* CO on pristine freestanding graphene, coverage 0.77 per nm², intact: r²SCAN+rVV10 shortest nonbonded distance from adsorbate C to surface C 3.25 Å, largest change in C-O bond length on adsorption 0.001 Å